Calculated properties

formula; symmetry; system; theory; remark; result; measured
SiHCl3 on fluorinated β-Ga2O3(010) (2.9 terminal F and 8.7 bridging F per nm²); -; coverage 0.73 per nm², reacted: split into SiHFCl2 (with F from the surface, on Ga) and Cl (on Ga), 1 Si-Cl bond opened; rev-vdW-DF2//r2SCAN+rVV10; "not checked against measurements; the surface is metastable, as it has a lower form; other products may be lower"; reactive adsorption energy from the gas (negative if exothermic) -1.39 eV; -
Ca-doped tetragonal (P42/nmc) HfO2 with Ca on 9.38% of cation sites and compensating vacancies on 4.69% of O sites; -; σ = 0, single SQS configuration, Hf29Ca3O61; HSE06 on r2SCAN+rVV10 geometries; "not checked against measurements; the polar phase is strongly distorted; a more distorted form of the stress-free polar phase is lower; the tetragonal cell is distorted, and is tetragonal only on average; nearer to cubic than to tetragonal"; "highest filled level relative to the polar Pca21 phase's (aligned at the anions) -0.01 eV; lowest empty level relative to the polar Pca21 phase's (aligned at the anions) 0.13 eV"; -
CdTe; F-43m; Cd-site Li at the (111) ISF, q = -1; r2SCAN meta-GGA; not checked against measurements; "segregation energy (on the site nearest the fault plane, negative if bound, from the side of the polar fault on which the guest's energy is lower) 0.016 eV; segregation energy (on the lowest site near the fault, negative if bound, from the side of the polar fault on which the guest's energy is lower) 0.003 eV"; -
gas-phase formation of ZrHCl3 and AlH2Cl from ZrCl4 and AlH3 via ligand exchange; -; -; ωB97X-D3(BJ); -; "reaction entropy at 298 K and 1 bar 27.7 J/(mol K); zero-point contribution to the reaction enthalpy 2.2 kJ/mol"; -
Si; Fd-3m; ordered Sn-for-Si substitution (1 per 32 Si sites), neutral Si31Sn supercell, space group I-43m; RPBE; -; mean lattice constant a (of the host's cell) 5.533 Å; -
gas-phase reaction Hf(CH3O)3Cp + SiH3OH → Hf(OSiH3)(CH3O)2Cp + CH3OH; -; "second reactant: a molecular model of a lone silanol, in its smallest model; surface modeled: silica"; r2SCAN-D4//ωB97X-D3(BJ); "not checked against measurements; the saddle lies below the separated products"; activation enthalpy at 298 K (from separated reactants, singlet path) -34.0 kJ/mol; -
bare amorphous Al2O3; -; "reaction O-[C4H12NSi]* + MoO2Cl2 → O-MoOCl2(O[C4H12NSi])* at a full inhibitor layer of (dimethylamino)trimethylsilane (bound by SiMe3(NMe2) → SiC4H12N* + CH3*; 0.9 per nm²), 1.11 nm² cell, gas at 10 Pa"; transition-state theory on optB88-vdW//r2SCAN+rVV10; "not checked against measurements; an unconfirmed saddle; one patch of a glass that a learned potential made; with estimated vibrations"; log10 of the rate constant of the reaction from the adsorbed state in s⁻¹ (400 °C) -7.7; -
4H-SiC (P63mc) with Sn on 1.56% of the C sites (7.6×10²⁰ cm⁻³); -; periodic array of neutral dopants, site beside 4 Si (hexagonal), at the undoped r2SCAN lattice, site symmetry 3m, no spin-orbit coupling; TASK on r2SCAN geometries; "not checked against measurements; another form is close in energy, and other methods may prefer it"; "shift of the valence band edge on doping (aligned at the host's cores) -0.144 eV; spectral weight kept by the valence band edge 80 %; share of the valence band edge on Sn 1.7 %; shift of the conduction band edge on doping (aligned at the host's cores) -0.044 eV; spectral weight kept by the conduction band edge 94 %; share of the conduction band edge on Sn 2.4 %"; -
PtSi; Pnma; (011) surface plane, outer planes as cut: Pt2/Pt2/Si2/Si2 at depths of 0.0/0.4/1.2/2.2 Å, axes: 5.7 × 3.6 × 6.0 Å; optB88-vdW//rev-vdW-DF2; not checked against measurements; work function 5.23 eV; PtSi (Pnma): work function 4.97 eV
alpha-GeTe; R3m; Mn on Ge's site, with the pure elements as reservoirs; rev-vdW-DF2 with HSE06 band edges; not checked against measurements; "formation energy with Fermi level in mid gap 0.20 eV; most stable charge with Fermi level in mid gap 0.00 e"; -
H transfer from H2O* to hfac* to form Hhfac* and OH* on the Ru(0001) surface; -; Hhfac: hexafluoroacetylacetone (enol), hfac: hexafluoroacetylacetonate; RPBE//rev-vdW-DF2; not checked against measurements; reaction energy (each species adsorbed separately) 0.09 eV; -
SnF4(001) facet; -; reaction Sn* + F* + HCOOH(g) → Sn(HCOO)* + HF(g) at a top Sn atom (originally bonded to 6 F), A = 1.65 nm² per surface cell; r2SCAN+rVV10; not checked against measurements; reaction energy of the ligand's uptake 0.00 eV; -
α-quartz O2Si; P3_221; pair made of the O vacancy and a substitutional Hf impurity at the Si site (V_O–Hf_Si), q = 0; r2SCAN meta-GGA; the vacancy's electrons may be shared out unevenly; "Bader charge of O (one atom 3.9 Å from the defect's centre) -1.62 e; Bader charge of Si (one atom 4.5 Å from the defect's centre) 3.23 e"; -
N dangling bond (backed by three Ga) with added H near the interface of SiO2 on the polar faces of Al0.25Ga0.75N; -; 1.1 Å from the SiO2/N-face Al0.25Ga0.75N(000-1) interface (interface 2), on the Al0.25Ga0.75N side; r2SCAN meta-GGA; "one site in one model; this method missed its lab check"; "N-H bond length (charge state 0) 1.027 Å; harmonic N-H stretch wavenumber (charge state 0) 3336 cm-1; anharmonic N-H stretch wavenumber (charge state 0) 3171 cm-1; harmonic N-D stretch wavenumber (charge state 0) 2437 cm-1; anharmonic N-D stretch wavenumber (charge state 0) 2349 cm-1"; -
a single Mo adatom on two layers of pseudomorphic Cu on Ir(111); -; -; r2SCAN+rVV10; "the adatom is metastable, as it's lower once it enters or rearranges the surface; functionals disagree on its spin; the added element's arrangement is assumed"; energy change on exchange with a surface atom -0.940 eV; -
gas-phase dissociative electron attachment e⁻ + SnMe3(OCH2CF3) → SnMe3⁻ + OCH2CF3; -; -; PBE0-D3(BJ)//ωB97X-D3(BJ); not checked against measurements; thermochemical threshold energy at 0 K 2.08 eV; -
c-In2O3; -; Pd interstitial (Pd_i); DD-RSH-CAM; "a lower state may be missing; less sure for a partly filled d or f shell; the host's gap may be too wide; this method missed its lab check"; "transition level above valence band (+2/+1) 2.62 eV; transition level below conduction band (+2/+1) 1.06 eV; transition level above valence band (+1/0) 3.58 eV; transition level below conduction band (+1/0) 0.10 eV"; -
amorphous InGaZnO4 of low density (5.24 g/cm³); -; "Zn atom (neighbours O at 1.87, 1.90 and 1.92 Å; nearest metal Ga at 3.15 Å; 2.96 Å from the defect) at an O vacancy (charge +2; the missing O was bonded to 1 In and 2 Zn; nearest metals Zn at 2.2 Å, In at 2.4 Å, Zn at 3.0 Å, Ga at 3.1 Å and Ga at 3.2 Å)"; LAK ΔSCF on r2SCAN geometries; "not checked against measurements; a learned potential made the glass; without the cell's charged background, about 0.2 eV higher per unit of positive charge"; core-level Zn 2p binding-energy shift (relative to its element's mean in the defect-free film) 1.18 eV; -
bromine-terminated Si(001)-2×1 surface; -; neutral Ge atom on Si's site, lateral cell area of 2.36 nm²; HSE06-D3(BJ)//r2SCAN+rVV10; r2SCAN+rVV10 missed its lab check; segregation energy from the ninth atomic layer to the sixth atomic layer (negative if favourable) 0.00 eV; -
isolated neutral Na–Nb diatomic system; -; lowest-energy electronic solution found, vs. two non-interacting atoms; scalar-relativistic MP2; not checked against measurements; "interaction energy (1.2 Å apart) 38.49 eV; interaction energy (1.3 Å apart) 25.59 eV; interaction energy (1.4 Å apart) 17.06 eV; interaction energy (1.5 Å apart) 11.48 eV"; -
SiH3(NEt2) adsorbed on bare Cu(111); -; molecular adsorbate, areal density 1.14 nm⁻²; r2SCAN+rVV10; -; "deformation energy of the surface 0.13 eV; deformation energy of the adsorbate 1.40 eV; interaction energy of the deformed adsorbate and surface -2.88 eV; nonlocal dispersion term of the adsorption energy -0.65 eV"; -
a-C:H with 36 at.% H (modeled as C96H54); -; one N2 molecule, deepest energy well in a single cell, centered 2.15 Å from the closest atom of the undisturbed matrix, with a closest contact of 2.16 Å between N and H; PBE0-D3(BJ) on r2SCAN+rVV10 geometries; "not checked against measurements; the glass is a bond-switching model; for the intact gas, which may also react with the glass"; solution energy (from the free gas, negative if bound) 0.34 eV; -
gaseous SeCl(OEt)⁻; -; doublet, anion of: chloro(ethoxo)selenium; ωB97X-D3(BJ); -; "Se-Cl distance 2.624 Å; Se-O distance 1.872 Å; Cl-Se-O angle 162 degrees"; -
InNZr2 MAX phase; -; r2SCAN-relaxed structure; r2SCAN + SOC; -; "product ρλ of resistivity and mean free path (constant mean free path, along a) 19.3 ×10⁻¹⁶ Ω m²; product ρλ of resistivity and mean free path (constant mean free path, along c) 16.8 ×10⁻¹⁶ Ω m²; product ρλ of resistivity and mean free path (constant mean free path, from the conductivity's mean over directions) 18.4 ×10⁻¹⁶ Ω m²"; -